First-principles data

Q: What does ωB97M-V/SMD//B3LYP-D4 with no outer waters give for [VOCl(H2O)4]+ (solvent: water) (distorted octahedral, S = 1/2)?
A: The bond order between vanadium and chlorine from Wiberg analysis is 0.60, the Wiberg index of the vanadium–oxo bond is 2.14, the minimum V–water Wiberg bond order is 0.15 and the highest Wiberg bond index (WBI) between V and a coordinated water molecule is 0.34.

Q: What does ωB97M-V/SMD//B3LYP-D4 with no outer waters give for the [VOCl(OH)3]²⁻ dianion in the aqueous phase (distorted trigonal bipyramidal, doublet)?
A: The bond order between vanadium and chlorine from Wiberg analysis is 0.37, the Wiberg index of the vanadium–oxo bond is 1.76, the minimum vanadium–hydroxide Wiberg bond index is 0.58 and the WBI_max(V–OH) is 0.59.